Calculated properties

* Ge(110) covered by 1 ML F (one per top Ge atom), etch step (*Ge)GeF3 + Br(g) → *Ge• + GeBrF3(g) (Br• breaking the last Ge-Ge back bond; once the site has reacted with 2 F2), lateral cell area of 1.36 nm²: HSE06-D3(BJ)//r2SCAN+rVV10 (remark: not checked against measurements; other bonds change too; without the halogen atom's spin-orbit coupling) energy of reaction between the separated reactants and the separated products -1.67 eV, E(adsorbed products) − E(separated reactants) -2.17 eV
* hydroxyl-terminated β-Ga₂O₃(010), 5.8 terminal OH and 5.8 bridging OH per nm², reaction O-Sn(iPr)(NMe2)2* + H2O → O-Sn(iPr)(NMe2)(OH)* + HNMe2 (co-reactant's ligand exchange; following O-H* + Sn(iPr)(NMe2)3 → O-Sn(iPr)(NMe2)2* + HNMe2; the grafted Sn is bonded to one O and two OH of the surface), 1.37 nm² slab cell: ωB97M-V//r2SCAN+rVV10 (remark: not checked against measurements; other bonds change too; the reference surface relaxed to a lower form) E(separated products) − E(separated reactants) 0.41 eV, desorption energy of the gaseous product 0.73 eV
* clean NiO(100) surface, etch step *OH + *OH → *O + H2O(g) (H2O forming from OH and a neighbouring OH; once the site has reacted with 2 HF), lateral cell area of 1.38 nm²: ωB97M-V//r2SCAN+rVV10 (remark: not checked against measurements; no Hubbard U; other bonds change too; the initial surface may have a lower form; the reference surface relaxed to a lower form) reaction energy to the separated products, at the best site found 0.83 eV
* I transfer from adsorbed SiClI₃ to the Mo/Si-terminated tetragonal MoSi₂(110) surface to give SiClI₂* and I*: r2SCAN+rVV10//rev-vdW-DF2 (remark: not checked against measurements) reaction energy with each species adsorbed separately -0.83 eV
* diamond(100)-(2×1) surface whose dimer atoms each carry one H, etch step (*C)2(*CH)CH + F2(g) → (*C)(*CH)CHF + *CF (F2 breaking the C-C back bond), lateral cell area of 1.01 nm²: HSE06-D3(BJ)//r2SCAN+rVV10 (remark: not checked against measurements; other bonds change too) energy of reaction, separated reactants to product 0.86 eV
* reaction dmap* → CH3N(CH3)CH2C(CH3)O* + H* on Ni-terminated δ-Ni2Si(100) (axes b < a < c) precovered with 15.3 Si per nm², 1.05 nm² cell, dmap: 1-dimethylamino-2-propoxide: RPBE//rev-vdW-DF2 (remark: not checked against measurements; the surface itself rearranges) reaction energy with each species adsorbed separately 0.39 eV
* reaction Ir(cod)(Cp)* → Ir(cyclo[CH₂CH₂CHCHCH₂CHCHCH])(Cp)* + H* on Ir(100), cod: 1,5-cyclooctadiene: RPBE//rev-vdW-DF2 (remark: this method puts whole depositions too far uphill; an adsorbate's ring lies on the surface, and has nearly left its metal) reaction energy with each species adsorbed separately -1.65 eV
* the reaction CH2C(O)CHC(C)O* → CH2C(O)CHCO* + C* on Rh(100): optB88-vdW//rev-vdW-DF2 (remark: not checked against measurements) reaction energy with each species adsorbed separately -0.93 eV
* Re(0001) with 5.7×10¹⁴ Cl/cm² on its terrace, etch step *ReO3 + *Cl → ReO3Cl(g) (the Re is an adatom, and takes Cl from the terrace), lateral cell area of 1.05 nm²: rev-vdW-DF2//r2SCAN+rVV10 (remark: not checked against measurements; its electronic state is in doubt) energy change of the surface reaction up to the adsorbed products, without desorption 0.89 eV, product desorption energy 2.56 eV
* elementary step Al(CH₂CHCH₂)Cl₂* + * → AlCl₂* + CH₂CHCH₂* on Al-terminated NiAl(100): optB88-vdW//rev-vdW-DF2 (remark: this method puts whole depositions too far uphill) reaction energy with each species adsorbed separately -0.39 eV
* dimerized Si(100)-(2×1) with one terminal Si-Cl bond per dimer atom, etch step (*Si)2(*SiCl)Si• + Cl2(g) → (*Si)2(*SiCl)SiCl + Cl(g) (the dangling bond taking Cl from Cl2), periodic slab with a lateral area of 1.18 nm²: r2SCAN+rVV10 (remark: not checked against measurements; a state is metallic, and so sensitive to the k-mesh; the by-product is still bonded; without the halogen atom's spin-orbit coupling) final-state energy relative to the separated reactants (products still adsorbed) -2.70 eV
* reaction TaCp(NH)* → Ta(Cp)* + NH* on N-terminated ε-TaN(10-11): RPBE//rev-vdW-DF2 (remark: this method puts whole depositions too far uphill) reaction energy with each species adsorbed separately -0.09 eV